Calculated properties

HSE06 gives CsRbOsO4 in I-4, #82 a K_0 of 14 GPa.
r2SCAN gives S substituting for O (S(O)) (site 3 of 3) in La3SnO3 in P-1, #2 (1 in 12) a cell parameter a of 4.021 Å, a cell length b of 7.493 Å, a cell length c of 11.42 Å, a mean dopant–neighbour distance over the 4 closest atoms of 2.825 Å and a relative variation of the volume per atom of 2.684 %.
WC gives a neutral Ge vacancy defect (Vac(Ge)) in GaGe2Sb in I-42d, #122 (32-atom cell, from the pure elements) (remark: doubtful: it includes the strain energy of another functional's geometry) a defect formation energy of 1.2 eV.
SevenNet-l3i5 (machine-learned potential) predicts that Mn3SnC in Cmcm, #63 has a K_0 of 161 GPa.
SevenNet-l3i5 (machine-learned potential) gives neutral interstitial Hf (Hf(i)) in Hf3ZrMn2 in P4/mmm, #123 (24-atom cell, from the pure elements) a defect formation energy of 4.2 eV.
r2SCAN predicts that the (001) surface of CrPd3Au in C2/c (9.0 Å film) (remark: not the ground state) has a surface energy σ of 1.4 J m⁻².
HSE06 gives Zn substituting for Ga (site 1 of 5) in In2Ga5P7 in Cm (1 in 10) a theoretical max. energy gap near E_F of 2.018 eV and a theoretical electronic gap between occupied and empty levels of 0.000 eV.
r²SCAN+D3(BJ)-ATM gives a neutral Se vacancy defect (Vac(Se)) (site 5 of 5) in Hf2TaSSe5 in P3m1, #156 (36-atom cell, from the pure elements) a defect formation energy of 4.0 eV.
r2SCAN gives Se substituting for S (Se(S)) (next to 2 La and 4 Y) in La3Y5S8 in R-3m, #166 (1 in 16) a cell parameter a of 7.987 Å, a cell length c of 19.89 Å, a mean dopant–neighbour distance over the 6 closest atoms of 2.937 Å and a relative variation of the volume per atom of 0.791 %.
PBEsol gives a neutral Sn vacancy defect (Vac(Sn)) (site 4 of 4) in Sn4GeSi9 in Cm, #8 (42-atom cell) (remark: doubtful: a label or description may not fit the structure that was computed) a near-Fermi-level density of states (DOS, window half-width ≈ 0.4 eV) of 0.197 states/eV per atom.
PBEsol gives La substituting for Ba (La(Ba)) in BaGa3Al4 in P4/mmm, #123 (1 in 4) a near-Fermi-level density of states (DOS, window half-width ≈ 0.4 eV) of 0.299 states/eV per atom.
r2SCAN gives IrMnO4 in I41md, #109 a largest local spin magnetic moment μ_spin of 2.559 Bohr magnetons.
SOGGA predicts that a neutral Al vacancy defect (Vac(Al)) in Ca2Rh3Al in R-3m, #166 (24-atom cell, from the pure elements) (remark: doubtful: it includes the strain energy of another functional's geometry) has a defect formation energy of 3.5 eV.
MACE-MPA-0 (machine-learned potential) predicts that Sr substituting for Y (Sr(Y)) in Y2HfP3 in P-3m1, #164 (1 in 8) has a substitution energy of 1.5 eV.
r²SCAN+D3(BJ) gives AsS2 in P-3m1 a K_0 of 45 GPa.
r²SCAN+rVV10 gives a 2D sheet of InNbO3 in R-3, #148 (2 layers) an electron affinity of 3.5 eV.
LDA predicts that Ag2Cu (110) in P4/nmm, #129 (8.0 Å film) (remark: doubtful: it includes the strain energy of another functional's geometry) has a surface energy σ of 1.4 J m⁻².
MACE-MPA-0 (machine-learned potential) gives a neutral Ru vacancy (next to 6 Ru and 8 Ti) in ScTi2Ru3 in P4/mmm (54-atom cell, from the pure elements) a defect formation energy of 2.8 eV.
BEEF-vdW predicts that Re substituting for Mn (Re(Mn)) in TiNbMnRu in P4mm, #99 (1 in 8) (remark: doubtful: it includes the strain energy of another functional's geometry) has a substitution energy of -0.2 eV.
PET-OMat-S (machine-learned potential) predicts that a neutral Ga-on-Sb antisite defect (Ga(Sb)) in Ga3AlP2Sb2 in C2, #5 (32-atom cell, from the pure elements) has a defect formation energy of 1.4 eV.
PET-OMat-S (machine-learned potential) predicts that a neutral Zr vacancy (site 1 of 2) in Zr6GaAl in P-6m2 (24-atom cell, from the pure elements) has a defect formation energy of 1.7 eV.
r²SCAN-L gives a neutral Au-on-Pd antisite (site 1 of 3) in Pd5AuIn6 in P2/m (24-atom cell) (remark: doubtful) a near-Fermi-level density of states (DOS, window half-width ≈ 0.4 eV) of 0.313 states/eV per atom.
MACE-MPA-0 (machine-learned potential) predicts that As substituting for P (As(P)) in SrIn2P2 in R-3m, #166 (1 in 14) has a substitution energy of 0.0 eV.
r2SCAN predicts that Ga substituting for Ge (Ga(Ge)) (next to 2 Ge and 2 Sn) in SnGe4C in I-4m2, #119 (1 in 20) has a cell length c of 16.99 Å, a mean dopant–neighbour distance over the 4 closest atoms of 2.530 Å and a relative variation of the volume per atom of -0.575 %.